First-principles data

| crystal | symmetry | case | theory | result |
|---|---|---|---|---|
| IrTe2 | P-3m1 | - | r2SCAN+rVV10 | net magnetic moment 0.00 μB/atom |
| TaScFeO5 | P21/c, no. 14 | - | r2SCAN+U | largest atomic moment 3.37 μB; magnetisation 0.00 T; lead of parallel spins over the best other order -26 meV per magnetic atom |
| S | I41/acd | (210) surface | r2SCAN+D4 | surface energy 0.08 J/m2 |
| Ba3TeS2 | Pnma, no. 62 | compare: mixture | RPBE | band gap in RPBE 1.92 eV |
| NiAl2GeO6 | R3 | - | r2SCAN+U | volume 9.0 Å³/atom |
| (1 1 0)-oriented GaFe2Sm6 surface | Immm, no. 71 | - | DFT (r2SCAN) | surface energy 0.95 J/m2 |
| Ni2Zr5Th | Amm2, no. 38 | - | DFT-PBEsol | formation energy -0.22 eV/atom |
| FeMgCaTe3 | Cc, no. 9 | - | DFT (r2SCAN) | formation energy -0.86 eV/atom |
| RhSc3Mn2Na4O10 | P-3m1, no. 164 | - | DFT (r2SCAN) | volume 11.4 Å³/atom |
| RuTi2O5 | Pmn21, no. 31 | - | r2SCAN+U | density 5.34 g/cm³; energy above competing phases 64 meV/atom; states at Fermi level 0.12 per eV per atom |
| Be8BC2N | P4/mmm, no. 123 | - | DFT (r2SCAN) | formation energy -0.30 eV/atom |
| Zn2OCN2 | P4/nmm, no. 129 | - | r2SCAN+rVV10 | volume 10.7 Å³/atom |
| VTeF | Cmc21, no. 36 | - | r2SCAN+rVV10 | volume 18.6 Å³/atom |
| CoMnO4H | Pmn21, no. 31 | - | hybrid DFT (HSE06) | theoretical least direct gap 2.87 eV |
| BiGeTe | P-3m1, no. 164 | - | vdW-DF3-opt2 | net magnetic moment 0.00 μB/atom |
| Pd3Mn2Li | P2/m, no. 10 | - | DFT (r2SCAN) | formation energy -0.50 eV/atom |